Calculated properties

Calculations on the complex formed by a Hf-for-Al substitution and a Zr-for-Al substitution in 2H-aluminum nitride (charge 0, spin 1, about Cs symmetry, nucleus: Al with 4 N at 1.85 to 1.89 Å, 3.23 Å from the atom with the most spin, mean of 2 alike) with HSE (remark: the ground state is unsure; the isotropic part lacks core polarization) yield a principal ²⁷Al hyperfine value (smallest in size) of 10.5 MHz, a principal ²⁷Al hyperfine value (middle in size) of 10.9 MHz and a principal ²⁷Al hyperfine value (largest in size) of 13.1 MHz.